Q: What does PBEsol+DMFT give for Pd substituting for Ni in NiAlGe [F-43m] (1 in 8)?
A: The long-time d-shell moment in the paramagnet (maximum over sites) is 0.021 μ_B and the maximum instantaneous local moment of a d shell is 0.949 μ_B.

Q: What does PBEsol+DMFT give for FePd₃ [No. 139]?
A: The long-time d-shell moment in the paramagnet (maximum over sites) is 3.005 μ_B and the maximum instantaneous local moment of a d shell is 3.107 μ_B.

Task: estimate the PBEsol+DMFT result for CoCuPt [No. 107].
Answer: long-time d-shell moment in the paramagnet (maximum over sites) 1.526 μ_B, maximum instantaneous local moment of a d shell 1.836 μ_B and quasiparticle mass enhancement factor m*/m_b 5.507

Task: estimate the PBEsol+DMFT result for Co₄Fe₅Pd [No. 83].
Answer: long-time d-shell moment in the paramagnet (maximum over sites) 2.535 μ_B and maximum instantaneous local moment of a d shell 2.757 μ_B

Q: What does PBEsol+DMFT give for substitutional In on the Si site (InSi) in Co₃Si [No. 194] (1 in 6)?
A: The long-time d-shell moment in the paramagnet (maximum over sites) is 0.465 μ_B and the maximum instantaneous local moment of a d shell is 1.488 μ_B.

Task: estimate the PBEsol+DMFT result for a (100) slab of NiPTa [No. 62] (6.0 Å film).
Answer: long-time d-shell moment in the paramagnet (maximum over sites) 0.074 μ_B, maximum instantaneous local moment of a d shell 1.008 μ_B and quasiparticle mass enhancement factor m*/m_b 1.105

Q: What does PBEsol+DMFT give for Cu substituting for Hf in cotunnite HfO2 [Pnma] (25% Cu)?
A: The long-time d-shell moment in the paramagnet (maximum over sites) is 0.088 μ_B and the maximum instantaneous local moment of a d shell is 0.837 μ_B.

Task: estimate the PBEsol+DMFT result for CoNi [No. 62].
Answer: long-time d-shell moment in the paramagnet (maximum over sites) 1.071 μ_B, maximum instantaneous local moment of a d shell 1.690 μ_B and quasiparticle mass enhancement factor m*/m_b 2.591

Q: What does PBEsol+DMFT give for CoCrV₂ [No. 123]?
A: The long-time d-shell moment in the paramagnet (maximum over sites) is 0.429 μ_B and the maximum instantaneous local moment of a d shell is 1.865 μ_B.

Q: What does PBEsol+DMFT give for substitutional Nb on the Ge site (NbGe) in Ga₂GeO₅ [No. 58] (1 in 4)?
A: The long-time d-shell moment in the paramagnet (maximum over sites) is 0.893 μ_B and the maximum instantaneous local moment of a d shell is 1.494 μ_B.

Q: What does PBEsol+DMFT give for Ni substituting for Co (12-fold site) in Co4N [Pm-3m] (1 in 32)?
A: The long-time d-shell moment in the paramagnet (maximum over sites) is 1.735 μ_B and the maximum instantaneous local moment of a d shell is 1.914 μ_B.

Task: estimate the PBEsol+DMFT result for GaRu₂Sc₃ [No. 123].
Answer: long-time d-shell moment in the paramagnet (maximum over sites) 0.061 μ_B, maximum instantaneous local moment of a d shell 1.437 μ_B and quasiparticle mass enhancement factor m*/m_b 1.048

Task: estimate the PBEsol+DMFT result for the (0001) surface of Co [R-3m] (6.7 Å film).
Answer: long-time d-shell moment in the paramagnet (maximum over sites) 1.579 μ_B, maximum instantaneous local moment of a d shell 1.877 μ_B and quasiparticle mass enhancement factor m*/m_b 3.346

Q: What does PBEsol+DMFT give for HfFeAuSi2 [I-4m2]?
A: The long-time d-shell moment in the paramagnet (maximum over sites) is 0.713 μ_B, the maximum instantaneous local moment of a d shell is 1.778 μ_B and the quasiparticle mass enhancement factor m*/m_b is 1.697.

Task: estimate the PBEsol+DMFT result for a (010) slab of Mn₂S₄Ti [No. 8] (6.4 Å film).
Answer: long-time d-shell moment in the paramagnet (maximum over sites) 3.679 μ_B and maximum instantaneous local moment of a d shell 3.831 μ_B

Task: estimate the PBEsol+DMFT result for a neutral Cl interstitial in Ag2PbMnCl6 [R-3] (30-atom cell).
Answer: long-time d-shell moment in the paramagnet (maximum over sites) 4.858 μ_B and maximum instantaneous local moment of a d shell 4.872 μ_B

Q: What does PBEsol+DMFT give for full-Heusler AlCo₂Mn?
A: The long-time d-shell moment in the paramagnet (maximum over sites) is 3.191 μ_B and the maximum instantaneous local moment of a d shell is 3.423 μ_B.

Task: estimate the PBEsol+DMFT result for substitutional Ga on the In site (GaIn) in CsCl-type InRh [No. 221] (1 in 16).
Answer: long-time d-shell moment in the paramagnet (maximum over sites) 0.089 μ_B and maximum instantaneous local moment of a d shell 1.148 μ_B

Q: What does PBEsol+DMFT give for substitutional Sb on the Co site (SbCo) in C15 Co₂Ta [No. 227] (1 in 16)?
A: The long-time d-shell moment in the paramagnet (maximum over sites) is 0.248 μ_B and the maximum instantaneous local moment of a d shell is 1.505 μ_B.

Task: estimate the PBEsol+DMFT result for substitutional O on the N site (O_N) in CIn₂NV₄ [No. 164] (1 in 4).
Answer: long-time d-shell moment in the paramagnet (maximum over sites) 0.417 μ_B and maximum instantaneous local moment of a d shell 1.916 μ_B

Q: What does PBEsol+DMFT give for Zn substituting for Ni in SrCuNiP2 [I-4m2] (1 in 5)?
A: The long-time d-shell moment in the paramagnet (maximum over sites) is 0.057 μ_B and the maximum instantaneous local moment of a d shell is 0.941 μ_B.

Q: What does PBEsol+DMFT give for MoSi₂V₂ [No. 127]?
A: The long-time d-shell moment in the paramagnet (maximum over sites) is 0.236 μ_B, the maximum instantaneous local moment of a d shell is 1.838 μ_B and the quasiparticle mass enhancement factor m*/m_b is 1.255.

Q: What does PBEsol+DMFT give for Co₃IrTe₈ [No. 12]?
A: The long-time d-shell moment in the paramagnet (maximum over sites) is 0.075 μ_B, the maximum instantaneous local moment of a d shell is 1.327 μ_B and the quasiparticle mass enhancement factor m*/m_b is 1.121.

Q: What does PBEsol+DMFT give for a (112̄0) slab of Co₄NiPt [No. 191] (8.0 Å film)?
A: The long-time d-shell moment in the paramagnet (maximum over sites) is 1.460 μ_B, the maximum instantaneous local moment of a d shell is 1.840 μ_B and the quasiparticle mass enhancement factor m*/m_b is 3.418.